According to GGA-PBEsol, Cd2Hg2STe3 (Pm) (-2.4% biaxial strain in the (100) plane) has an E_strained − E_unstrained of 4.805 meV/atom and a mean in-plane stress (negative in compression) of -1.021 GPa.
Experiment gives CoSi2 (CaF2 type, Fm-3m) at ambient pressure a melting point of 1326 °C. According to r²SCAN, fluorite-type CoSi2 (Fm-3m) (at 6 GPa) has a density of states within about 0.2 eV of the Fermi energy of 0.310 states/eV per atom, a Fermi-surface average of v_F of 8.081 10⁵ m/s and a melting point of 1983 K.